bare amorphous InGaZnO4, F atom (bonded to Si) of intact adsorbed SiF4, coverage 0.86 per nm²; r2SCAN ΔSCF on r2SCAN+rVV10 geometries (remark: not checked against measurements; one small patch, and a learned potential made the glass); chemical shift ΔEb of the fluorine 1s binding energy relative to fluorine bonded to silicon in SiF4 vapour: -3.62 eV; ΔBE_initial(F 1s) vs. F bonded to Si in SiF4(g): -2.21 eV; F 1s BE shift due to final-state effects, referenced to F bound to Si in SiF4 vapor: -1.41 eV
hydroxylated α-Al2O3(0001) slab carrying 15.3 bridging OH groups per square nanometer of surface, F atom (bonded to C; accepting an H bond from O; one of 2 alike) of intact adsorbed CF2, surface coverage 0.73 nm⁻²; PBEsol ΔSCF on r2SCAN+rVV10 geometries (remark: not checked against measurements); chemical shift ΔEb of the fluorine 1s binding energy relative to fluorine bonded to carbon in CF2 vapour: -4.87 eV
SiO2 (amorphous, dried, strained and exposed Si, free OH: 1.4/nm²), F atom (in F5W; bonded to W; one of 5 alike) of reacted WF6 (split into F5W (on O) and F (on Si)), surface coverage 0.69 nm⁻²; PBEsol ΔSCF on r2SCAN+rVV10 geometries (remark: not checked against measurements; one small patch, and a learned potential made the glass; the surface is metastable, as it has a lower form; other products may be lower; less sure, as electrons probably drifted into a level that the hole pulls down); chemical shift ΔEb of the fluorine 1s binding energy relative to fluorine bonded to tungsten in WF6 vapour: -1.39 eV
HfO2 (amorphous, 6.7 surface OH per nm²), F atom (bonded to Si; accepting an H bond from O; one of 2 alike) of intact adsorbed SiF4, surface coverage 0.84 nm⁻²; PBEsol ΔSCF on r2SCAN+rVV10 geometries (remark: not checked against measurements; one small patch, and a learned potential made the glass); chemical shift ΔEb of the fluorine 1s binding energy relative to fluorine bonded to silicon in SiF4 vapour: -4.64 eV
bare RuAl(110), F atom (bonded to Ta; F-Ta 1.87 Å) of intact adsorbed TaF5, coverage 1.00 per nm²; RPBE ΔSCF on r2SCAN+rVV10 geometries (remark: not checked against measurements); ΔEB(F 1s) vs. TaF5(g) (F bound to Ta, 1.84 Å from its heavy neighbor) after adding the work function Φ of the adsorbate-free surface: -3.93 eV
Si(100)-(2×1), with one H on each dimer atom, F atom (bonded to Si of the surface; one of 3 alike) of reacted ClF3 (split into Cl (on Si) and 3 × F (on Si)), coverage 0.85 per nm²; HSE06 ΔSCF on r2SCAN+rVV10 geometries (remark: not checked against measurements; other products may be lower); F 1s core-electron binding energy (CEBE) shift referenced to the mean CEBE of the inequivalent F atoms attached to Cl in an isolated ClF3 molecule: -2.52 eV
bare (110)-oriented tungsten surface, F atom (bonded to Mo, and to 2 W of the surface) of intact adsorbed MoF6, surface coverage 0.88 nm⁻²; r2SCAN ΔSCF on r2SCAN+rVV10 geometries (remark: not checked against measurements; partly dissociated, with a bond stretched by over 18%; at best metastable, as a reacted form is lower); F 1s CLS vs. Mo-bonded F in gas-phase MoF6 (WF of the adsorbate-free surface added): -3.42 eV; F 1s XPS shift due to initial-state effects, relative to Mo-bound F in MoF6 vapor, after adding the work function of the surface without adsorbate: -0.54 eV; final-state contribution to the F 1s core-level shift relative to F bonded to Mo in gas-phase MoF6, with the work function of the adsorbate-free surface added: -2.88 eV
bare Cu(111), F atom (bonded to 3 Cu of the surface) of reacted ClF (split into F (on Cu) and Cl (on Cu)), coverage 1.14 per nm²; r2SCAN ΔSCF on r2SCAN+rVV10 geometries (remark: not checked against measurements; other products may be lower); F 1s CLS vs. Cl-bonded F in gas-phase ClF (WF of the adsorbate-free surface added): -6.54 eV; F 1s XPS shift due to initial-state effects, relative to Cl-bound F in ClF vapor, after adding the work function of the surface without adsorbate: -2.44 eV; final-state contribution to the F 1s core-level shift relative to F bonded to Cl in gas-phase ClF, with the work function of the adsorbate-free surface added: -4.10 eV
Si0.5Ge0.5(100)-(2×1) slab whose dimer atoms each carry one H, F atom (bonded to Si of the surface; F-surface Si 1.62 Å; one of 2 alike) of reacted ClF3 (split into Cl (on Si) and 3 × F (on Si)), surface coverage 0.82 nm⁻²; PBEsol ΔSCF on r2SCAN+rVV10 geometries (remark: not checked against measurements; one random arrangement of the alloy; other products may be lower); F 1s core-electron binding energy (CEBE) shift referenced to the mean CEBE of the inequivalent F atoms attached to Cl in an isolated ClF3 molecule: -3.05 eV
wurtzite GaN, complex of a vacant gallium site and fluorine at an interstitial site (Va_Ga–F_i), charge -2, atom: F with 1 N at 1.47 Å, part of the defect; r2SCAN ΔSCF (remark: such values missed their lab check, which had only other elements); F 1s BE shift referenced to the fluorine-on-nitrogen defect with charge +2: -2.83 eV; initial-state component of the F 1s XPS chemical shift, referenced to fluorine substituting for nitrogen in the +2 charge state: -2.74 eV; final-state screening term in ΔEB(F 1s) relative to F_N(q = +2): -0.09 eV
Mo(110), with half a layer of O in threefold hollows (2×1), F atom (bonded to Mo; F-Mo 1.84 Å; one of 2 alike) of intact adsorbed MoF6, coverage 0.89 per nm²; PBEsol ΔSCF on r2SCAN+rVV10 geometries (remark: not checked against measurements; partly dissociated, with a bond stretched by over 18%; at best metastable, as a reacted form is lower; a bond of the surface opens); F 1s CLS vs. Mo-bonded F in gas-phase MoF6 (WF of the adsorbate-free surface added): -4.04 eV
bare Pnma-NiSi(010) (shortest cell edge along b), F atom (bonded to Si of the surface) of reacted MoF6 (split into F4Mo (on Ni and Si) and 2 × F (on Si)), surface coverage 0.89 nm⁻²; RPBE ΔSCF on r2SCAN+rVV10 geometries (remark: not checked against measurements; the thin slab distorts; the surface is metastable, as it has a lower form; other products may be lower); F 1s CLS vs. Mo-bonded F in gas-phase MoF6 (WF of the adsorbate-free surface added): -3.38 eV